With r2SCAN, we obtain for CaGeIn2O6 in R3, no. 146 (R3 order with 80% unlike pairs) a mean atomic volume of 12.0 A^3/atom. Measurements on AsCu3S4 (Pmn21) find a formation enthalpy of -0.2319 eV/atom (enargite, 298.15 K). With PBEsol, we obtain for AsCu3S4 in Pmn2_1, no. 31 a formation energy from the elements of -0.24 eV/atom. Calculations on Hg2PbSe6Zn3 in Pmm2, no. 25 (on the lattice of CdHg2Zn3Se6) with r2SCAN yield a median of the optical transition energies of 4.610 eV. With PBEsol+SOC, we obtain for EuO6SrTi2 in I-42m, no. 121 (at 6 GPa) a net magnetic moment μ of 0.67 Bohr magnetons per atom. With PET-MAD-S 1.6 (machine-learned potential), we obtain for Hf3In3Pd2 in P-62m, no. 189 a G_H of 57.53 GPa, an isotropic Young's modulus in the Voigt–Reuss–Hill (VRH) scheme of 147.8 GPa, an elastic stiffness constant C11 of 190.1 GPa, an elastic stiffness constant C12 of 72.06 GPa, an elastic stiffness constant C13 of 91.70 GPa and an elastic stiffness constant C33 of 142.3 GPa. With SevenNet-l3i5 (machine-learned potential), we obtain for Co2Pd2GeSi in P4mm a mean atomic volume of 14.0 A^3/atom. With MS1, we obtain for BaLi4Y4 in I4/mmm (remark: doubtful: it includes the strain energy of another functional's geometry) a formation energy from the elements of 0.31 eV/atom. Calculations on Cu3HgPd in C2/c, no. 15 with r²SCAN+rVV10 yield a formation energy from the elements of -0.03 eV/atom. Calculations on La3Mg3Pd2Ru in P-62m, no. 189 with HSE06 yield a theoretical E_g of 0.00 eV. With SCAN+rVV10, we obtain for ordered CsEuAs0.5Sb0.5 in P4mm, no. 99 a theoretical E_g of 0.00 eV. With PBEsol+SOC, we obtain for CeCoAs2 in P4/nmm a largest local spin magnetic moment μ_spin of 0.574 Bohr magnetons and a maximum absolute local orbital moment of 0.047 Bohr magnetons. Calculations on Au5Cr in Pm, no. 6 with PBEsol yield a length of lattice vector a of 2.864 Å, a length of lattice vector b of 4.732 Å, a lattice constant c of 7.491 Å, a calculated density of 17.26 g/cm³, an average nearest-neighbour interatomic distance of 2.795 Å and a conventional-cell β of 100.7 deg. Calculations on C5H8Cl8Ta2O5 in P2_1/c, no. 14 with r²SCAN+D3(BJ)-ATM (remark: doubtful) yield a directional harmonic mean hole mass ⟨1/m_h*⟩⁻¹ of 8.738 m_e. Calculations on Cu2MgS2SeSiTe in Cc, no. 9 with PET-OMat-S (machine-learned potential) yield a formation energy from the elements of -0.41 eV/atom. With r²SCAN+rVV10, we obtain for TiTaFeNi in F-43m (remark: doubtful) a net magnetic moment μ of 0.04 Bohr magnetons per atom. Calculations on CrB-type niobium monoboride with PBEsol yield a reflectivity at 589 nm of 53.15 %, a 589 nm refractive index of 3.232, an extinction coefficient k at 589 nm of 3.112, a 193 nm refractive index of 2.032 and an extinction coefficient k at 193 nm of 2.397. With LDA (VWN), we obtain for Al2AsGaP2 in I4mm, no. 107 a D(E) averaged from about 0.2 eV below to about 0.2 eV above E_F of 0.436 states/eV per atom. In the lab, Cu (Fm-3m) shows a bulk modulus of 140 GPa (cold-drawn). With EAM (force field), we obtain for hcp Cu in P63/mmc a bulk modulus K of 133 GPa. With PET-MAD-S 1.6+D3(BJ) (machine-learned potential), we obtain for AsLaSeSr in P2/m, no. 10 a mean atomic volume of 29.7 A^3/atom. With HSE06, we obtain for CoMnSi in P-62m, no. 189 (remark: doubtful: it includes the strain energy of another functional's geometry) a formation energy from the elements of -0.26 eV/atom. With PBEsol, we obtain for NbO4V in Cmm2, no. 35 (spins parallel) a length of lattice vector a of 6.568 Å, a length of lattice vector b of 6.658 Å, a lattice constant c of 2.957 Å, a calculated density of 5.339 g/cm³ and an average nearest-neighbour interatomic distance of 1.954 Å. Calculations on O8Sr2Zr3 in C2/m, no. 12 (at 12 GPa) with LDA yield an electron band mass of 1.17 m_e. With DSH, we obtain for Br2CSe4 in Pna2_1, no. 33 (+1.5% uniaxial strain along [010], other dimensions held) a theoretical E_g^dir of 3.172 eV. Calculations on C5H5BrClN in Pca2_1, no. 29 (at 0.5 GPa) with r2SCAN (remark: doubtful) yield a directional harmonic mean hole mass ⟨1/m_h*⟩⁻¹ of 3.983 m_e. Calculations on Co5CuP in P4/mmm, no. 123 with RPA@PBEsol (remark: doubtful: it includes the strain energy of another functional's geometry) yield a formation energy from the elements of 0.01 eV/atom. With r2SCAN, we obtain for Mn2Ti7 in C2/m, no. 12 (+1.6% biaxial strain in the (001) plane, other dimensions held) a theoretical E_g of 0.00 eV. Calculations on AlAuLa in C2/m, no. 12 with r2SCAN yield a calculated density of 7.920 g/cm³, an average nearest-neighbour interatomic distance of 2.753 Å, a length of lattice vector a of 10.78 Å, a length of lattice vector b of 4.631 Å, a lattice constant c of 6.172 Å and a conventional-cell β of 98.89 deg. Calculations on calcium silicon nitride (CaSiN2) in I-42d, no. 122 with MACE-MPA-0 (machine-learned potential) yield a lowest q = 0 optical phonon frequency ν_opt (minus sign if imaginary) of 128.8 cm⁻¹. With TASK, we obtain for vanadium(IV) oxide (VO2) in Pbcn, no. 60 a net magnetic moment μ of 0.33 Bohr magnetons per atom. With PBEsol+SOC, we obtain for Co3Ga2Mn in P-3m1, no. 164 (at 6 GPa) a net magnetic moment μ of 0.72 Bohr magnetons per atom. Calculations on F6FeRb in R-3m, no. 166 (spins 120° spiral) with PBEsol yield a largest local spin magnetic moment μ_spin of 2.296 Bohr magnetons and an energy difference E − E(ferromagnetic start) of -3.370 meV per Fe atom. With MACE-MPA-0 (machine-learned potential), we obtain for AlHfSc in P6_3/mmc, no. 194 (remark: without LO-TO splitting) a maximum zone-center phonon frequency (no LO-TO splitting) of 283 cm⁻¹.